The (10-11) surface of TlMg13Te7Se7 (R3) was studied in r²SCAN, where its specific surface energy equals 0.37 J/m^2.

The (0001) face of Y₃CsS₄ (R-3m, no. 166) was studied in r²SCAN+rVV10, where its specific surface energy equals 0.50 J/m^2.

The (01-12) face of CuPt₇Lu₆ (R-3, no. 148) was studied in r²SCAN, where its specific surface energy equals 1.40 J/m^2.

Within r²SCAN, the (100) face of SnHf₃O₇ (P2₁/c, no. 14) is found to have a specific surface energy of 0.11 J/m^2.

Within r²SCAN+U, the (010) face of VTiLa₂O₆ (P2₁/c, no. 14) is found to have a specific surface energy of 1.33 J/m^2.

The (110) face of In₂AuPd (Fm-3m, no. 225) was studied in r²SCAN, where its specific surface energy equals 0.56 J/m^2.

The (0001) face of Cu₅Ni₇ (P6₃, no. 173) was studied in r²SCAN, where its specific surface energy equals 1.70 J/m^2.

Within r²SCAN, the (132) face of Al₁₃Zr₅Ge₂ (I4/m, no. 87) is found to have a specific surface energy of 1.51 J/m^2.

The (010) face of wurtzite-stannite CdCu₂SiS₄ was studied in r²SCAN+rVV10, where its specific surface energy equals 0.39 J/m^2.

Within r²SCAN+D4, the (100) face of HgBiO₂Cl (P2₁/m, no. 11) is found to have a specific surface energy of 0.32 J/m^2.

The (110) face of Cd₂MgCaS₄ (Pc, no. 7) was studied in r²SCAN, where its specific surface energy equals 0.49 J/m^2.

The (101) face of ZrSc₄N₄ (C2/m, no. 12) was studied in r²SCAN, where its specific surface energy equals 1.49 J/m^2.

The (103) face of CdAgSr₂BaS₃F₃ (P-4m2, no. 115) was studied in r²SCAN, where its specific surface energy equals 0.73 J/m^2.

The (01-18) face of CaSrN (R-3m, no. 166) was studied in r²SCAN+rVV10, where its specific surface energy equals 0.56 J/m^2.

The (411) face of Cu₁₇NiP₉ (I-4m2, no. 119) (no spin) was studied in r²SCAN, where its specific surface energy equals 0.97 J/m^2.

The (31-42) surface of Hf12N13 (R-3) was studied in GGA-PBEsol, where its specific surface energy equals 1.68 J/m^2.

The (100) face of Pt₇NbB (P4/mcc, no. 124) was studied in r²SCAN+rVV10 (remark: perhaps lowered by a distortion), where its specific surface energy equals 2.02 J/m^2.

The (11-20) surface of WMoO6 (P3m1) was studied in r²SCAN, where its specific surface energy equals 1.55 J/m^2.

The (02-21) face of BeCl₂ (R3m, no. 160) was studied in r²SCAN+rVV10 (remark: may be polar), where its specific surface energy equals 0.10 J/m^2.

The (40-41) face of WZr₁₅O₉N₁₆ (R3, no. 146) was studied in r²SCAN, where its specific surface energy equals 1.32 J/m^2.

Within r²SCAN+rVV10, the (100) face of PdK₈I₆ (Fm-3m, no. 225) is found to have a specific surface energy of 0.16 J/m^2.

Within r²SCAN+U, the (11-20) face of MoO₃ (P6₃/m, no. 176) is found to have a specific surface energy of 0.32 J/m^2.

The (310) face of zircon-type VScO₄ was studied in r²SCAN, where its specific surface energy equals 0.77 J/m^2.

The (100) surface of Y2Ti3O7S2 (Amm2) was studied in r²SCAN, where its specific surface energy equals 1.09 J/m^2.

Within r²SCAN, the (001) face of Zr₃SiC (Cmcm, no. 63) is found to have a specific surface energy of 2.19 J/m^2.

Within r²SCAN, the (001) face of ThSc₂RbTe₂ (P4/mmm, no. 123) (another cut) is found to have a specific surface energy of 0.46 J/m^2.

Within r²SCAN, the (0001) face of CuScSb (R3m, no. 160) is found to have a specific surface energy of 1.34 J/m^2.

Within r²SCAN+rVV10, the (001) face of BeBaTe₂ (I-42d, no. 122) is found to have a specific surface energy of 0.50 J/m^2.

Within r²SCAN, the (111) face of Ru₂ZrSc (Fm-3m, no. 225) is found to have a specific surface energy of 2.48 J/m^2.

The (151) face of In₄Mg₃ (Cmmm, no. 65) was studied in r²SCAN+rVV10, where its specific surface energy equals 0.65 J/m^2.

The (11-20) surface of Si2C2H (P3m1) was studied in r²SCAN+rVV10, where its specific surface energy equals 2.95 J/m^2.

Within r²SCAN, the (103) face of TiZn₅Li₂S₈ (P-4, no. 81) is found to have a specific surface energy of 0.58 J/m^2.